First-principles data

formula & symmetry & system & functional & remark & result \\
\hline
monoclinic NaAuI3 & C2/m, no. 12 & - & DFT (r2SCAN) & - & min. internuclear distance 2.609 Å \\
monoclinic AgGaOS (001) & P21/c, no. 14 & t_film = 5.8 Å & DFT (LDA) & - & ionisation energy 6.3 eV \\
monoclinic ZnHgIn8Sb8Se2 & Cm, no. 8 & - & DFT (r2SCAN) & doubtful: it includes the strain energy of another functional's geometry & mixing energy relative to HgIn4Sb4Se and ZnIn4Sb4Se in the R3m structure -4.234 meV atom⁻¹ \\
hexagonal HfPo (11-20) & P63/mmc, no. 194 & t_film = 9.3 Å & r2SCAN+SOC & doubtful: it includes the strain energy of another functional's geometry & surface formation energy 0.6 J m⁻² \\
rhombohedral MnHgTe2 & R-3m, no. 166 & indium atom occupying a mercury lattice site, 1/7 substitution & DFT-PBEsol & - & density of states within about 0.4 eV of the Fermi energy 0.517 states/eV per atom; DOS spin polarization near EF 2.67 %; net spin magnetization integrated over the cell 23.14 Bohr magnetons; largest local magnetic moment (spin contribution) 3.402 Bohr magnetons \\
purple plague (AuAl2) & - & copper atom occupying an aluminum lattice site, 1/32 substitution & hybrid DFT (HSE06) & doubtful & density of states within about 0.4 eV of the Fermi energy 0.308 states/eV per atom \\
rhombohedral Ti5Al2C2N & R-3m, no. 166 & neutral missing nitrogen atom, pure-element reservoirs, 40-atom supercell & hybrid DFT (HSE06) & doubtful: it includes the strain energy of another functional's geometry & formation energy 4.8 eV \\
trigonal HfRhGe & P31m, no. 157 & neutral rhodium on the hafnium site, pure-element reservoirs, 27-atom supercell & MACE-MPA-0 (machine-learned potential) & - & formation energy 1.1 eV \\
tetragonal BaPt4Al4 (101) & I4/m, no. 87 & t_film = 8.2 Å & DFT (r2SCAN) & doubtful & density of states within about 0.2 eV of the Fermi energy 0.395 states/eV per atom \\
trigonal Au3Ag9Sn4 & P3m1, no. 156 & - & WC & - & density of states within about 0.4 eV of the Fermi energy 0.350 states/eV per atom \\
tetragonal Cs5AgO2Te & P4/mmm, no. 123 & - & DFT-PBEsol & doubtful & hole effective mass (harmonic mean over directions) 1.568 m_e \\
Hf2TiSnS4Se4 & C2/m & - & rev-vdW-DF2 & - & atomic volume 23 Å³ per atom \\
orthorhombic Hf2N2Se (100) & Immm, no. 71 & t_film = 7.1 Å & DFT (LDA) & - & ionisation energy 4.4 eV \\
V2Mn3CoSi2 & R3m & Pt substituting for Co, 1 in 4 & DFT (r2SCAN) & - & density of states within about 0.4 eV of the Fermi energy 0.501 states/eV per atom \\
monoclinic K2HgTe2 (001) & C2/m, no. 12 & t_film = 8.4 Å & DFT-PBEsol & - & surface formation energy 0.1 J m⁻² \\
ZrAgPdSn & F-43m & - & hybrid DFT (HSE06) & doubtful & mixing energy relative to ZrPd2Sn and ZrAg2Sn in the Fm-3m structure -31.76 meV atom⁻¹ \\
cubic Nb3Rh & Pm-3n, no. 223 & tantalum atom occupying a niobium lattice site, 1/24 substitution & DFT-PBEsol & - & density of states within about 0.4 eV of the Fermi energy 0.901 states/eV per atom \\
monoclinic SnPb4HgSe6 & C2, no. 5 & - & PET-MAD-S 1.6 (machine-learned potential) & - & highest zone-center phonon frequency of the computed cell 145.5 1/cm \\
triclinic AgSnSiAs3 & P1, no. 1 & - & DFT-PBEsol & - & S-wave velocity of the polycrystalline material 2.178 km s⁻¹; ΘD (elastic) 250.1 K \\
hexagonal Nb4CuGaC2 (11-20) & P-6m2, no. 187 & t_film = 6.2 Å & hybrid DFT (HSE06) & doubtful: it includes the strain energy of another functional's geometry & surface formation energy 2.6 J m⁻² \\
Pd2Si5GeP4 & P1 & - & DFT (r2SCAN) & - & mass density 4.359 g cm⁻³; mean nearest-neighbor separation 2.303 Å; unit-cell parameter a 4.887 Å; cell length b 5.575 Å; c-axis lattice parameter 8.119 Å; mean Si–neighbor distance (4 nearest neighbors) 2.352 Å \\
Ti2Pt3Zn2 & R-3m & - & optPBE-vdW & - & atomic volume 17 Å³ per atom \\
trigonal Pt5Cu7 & P3m1, no. 156 & lithium atom occupying a copper lattice site (site 6 of 7), 14.3% Li-doped & PBEsol+SOC & - & density of states within about 0.4 eV of the Fermi energy 0.492 states/eV per atom \\
FeRh3Al2 & P4/mmm & - & hybrid DFT (HSE06) & doubtful: it includes the strain energy of another functional's geometry & ΔEf -1.1 eV per atom \\
Y2SnC & R-3m & neutral H interstitial, 28-atom cell, from the pure elements & hybrid DFT (HSE06) & doubtful: it includes the strain energy of another functional's geometry & formation energy -0.2 eV \\
tetragonal YCo2SiP & I4mm, no. 107 & nickel atom occupying a cobalt lattice site, 1/10 substitution & DFT (r2SCAN) & doubtful: it includes the strain energy of another functional's geometry & ΔE_sub -0.3 eV \\
tetragonal CuTiGe (100) & I4/mmm, no. 139 & t_film = 10.8 Å & DFT-PBEsol & - & density of states within about 0.2 eV of the Fermi energy 0.615 states/eV per atom \\
tetragonal BaCo2Ge2 (100) & I4/mmm, no. 139 & t_film = 7.9 Å & hybrid DFT (HSE06) & - & computed band-gap energy 0.0 eV \\
monoclinic Cd5Zn5S8Se2 & Cm, no. 8 & neutral missing selenium atom (site 1 of 2), pure-element reservoirs, 40-atom supercell & DFT-PBEsol & - & formation energy 2.7 eV \\
NbNiGe & Pnma & - & DFT (LDA) & - & computed band-gap energy 0.0 eV \\
Ga2Al3As4Sb & Imm2 & (010) surface, 4.1 Å film & HISS & - & CBM depth below vacuum 3.5 eV \\
tetragonal La2Ag3CuSn4 & P-4m2, no. 115 & neutral silver on the tin site (site 2 of 3), periodic cell with 30 atoms & DFT (r2SCAN) & - & density of states within about 0.4 eV of the Fermi energy 0.372 states/eV per atom \\